| compound | space group | method | remark | energy of mixing from Rb2AsOF5 and K2AsOF5 in the I4mm structure [meV/atom] |
|---|---|---|---|---|
| orthorhombic KRbAsOF5 | Imm2 | PBEsol+D3 | doubtful: it includes the strain energy of another functional's geometry | 3.720 |